Calculated properties

Formula  Space group  Case  measured  Method  Remark  Result
monoclinic tricalcium divanadate (Ca3V2O8)  C2/m, monoclinic  -  Ca3V2O8 (R3c): optical gap 3.5 eV (fundamental absorption boundary, optical absorption)  DD-r2SCANH  -  computed widest band gap in the vicinity of the Fermi level 6.486 eV; computed electronic gap between occupied and empty levels 6.486 eV
Ag2Ga2S3Te  C2  -  -  rVV10  -  computed widest band gap in the vicinity of the Fermi level 0.719 eV; computed electronic gap between occupied and empty levels 0.719 eV
β-SrGeP2O8  -  -  -  HLE17  -  computed widest band gap in the vicinity of the Fermi level 4.882 eV; computed electronic gap between occupied and empty levels 4.882 eV
Rb2NaCrCl6  Fm-3m  V substituting for Cr, 1 in 4  -  HSE06  doubtful  computed widest band gap in the vicinity of the Fermi level 2.980 eV
monoclinic ordered Cd0.25Zn0.75S0.5Se0.5  Pm, monoclinic  -  -  HSE06  -  computed widest band gap in the vicinity of the Fermi level 2.397 eV; computed electronic gap between occupied and empty levels 2.397 eV
monoclinic CdGa4Sb4Se  Cm, monoclinic  point defect Te(Sb) (site 2 of 4), substitution level 1/12  -  r²SCAN  -  computed widest band gap in the vicinity of the Fermi level 0.351 eV; computed electronic gap between occupied and empty levels 0.000 eV
tetragonal Cs2SnCl3Br  I4mm, tetragonal  point defect Ga(Sn), substitution level 1/5  -  PBEsol  -  computed widest band gap in the vicinity of the Fermi level 0.819 eV; computed electronic gap between occupied and empty levels 0.000 eV
SnS2  Fd-3m  Te substituting for S, 1 in 32  SnS2 (P-3m1): band gap 2.2 eV (n-type)  r²SCAN  -  computed widest band gap in the vicinity of the Fermi level 1.151 eV; computed electronic gap between occupied and empty levels 1.151 eV